Simulation summary

Pd5AlTe (P4/mmm, #123) | r²SCAN | plasma frequency 3.37 eV | rms Fermi velocity 3.75 ×10⁵ m/s | resistivity times mean free path 18.4 ×10⁻¹⁶ Ω m² | lowest plasma frequency 3.31 eV | highest plasma frequency 3.40 eV | resistivity times mean free path along best axis 17.6 ×10⁻¹⁶ Ω m²
ZrTi5Ru4 (P4/mmm, #123) | r²SCAN | plasma frequency 3.37 eV | rms Fermi velocity 4.11 ×10⁵ m/s | resistivity times mean free path 19.4 ×10⁻¹⁶ Ω m² | lowest plasma frequency 2.40 eV | highest plasma frequency 3.77 eV | resistivity times mean free path along best axis 15.7 ×10⁻¹⁶ Ω m²
Ti4ZnBi (Cmmm, #65) | r²SCAN | plasma frequency 3.15 eV | rms Fermi velocity 3.69 ×10⁵ m/s | resistivity times mean free path 19.2 ×10⁻¹⁶ Ω m² | lowest plasma frequency 2.45 eV | highest plasma frequency 3.52 eV | resistivity times mean free path along best axis 15.3 ×10⁻¹⁶ Ω m²
Hf2PdAl8 (P4/mmm, #123) | r²SCAN | plasma frequency 4.60 eV | rms Fermi velocity 6.24 ×10⁵ m/s | resistivity times mean free path 15.3 ×10⁻¹⁶ Ω m² | lowest plasma frequency 3.19 eV | highest plasma frequency 5.16 eV | resistivity times mean free path along best axis 12.8 ×10⁻¹⁶ Ω m²
Pd3Zn4 (Immm, #71) | r²SCAN | plasma frequency 6.62 eV | rms Fermi velocity 9.60 ×10⁵ m/s | resistivity times mean free path 11.3 ×10⁻¹⁶ Ω m² | lowest plasma frequency 5.62 eV | highest plasma frequency 7.86 eV | resistivity times mean free path along best axis 8.35 ×10⁻¹⁶ Ω m²
ScCoAs (P2_1/m, #11) | r²SCAN | plasma frequency 1.57 eV | rms Fermi velocity 1.75 ×10⁵ m/s | resistivity times mean free path 40.2 ×10⁻¹⁶ Ω m² | lowest plasma frequency 0.82 eV | highest plasma frequency 2.23 eV | resistivity times mean free path along best axis 22.3 ×10⁻¹⁶ Ω m²
Ba3Pd4Al2 (C2/m, #12) | r²SCAN | plasma frequency 3.10 eV | rms Fermi velocity 4.28 ×10⁵ m/s | resistivity times mean free path 23.9 ×10⁻¹⁶ Ω m² | lowest plasma frequency 2.03 eV | highest plasma frequency 3.95 eV | resistivity times mean free path along best axis 16.6 ×10⁻¹⁶ Ω m²
La3Ag2In9 (Immm, #71) | r²SCAN | plasma frequency 3.41 eV | rms Fermi velocity 4.88 ×10⁵ m/s | resistivity times mean free path 23.1 ×10⁻¹⁶ Ω m² | lowest plasma frequency 2.70 eV | highest plasma frequency 3.80 eV | resistivity times mean free path along best axis 18.6 ×10⁻¹⁶ Ω m²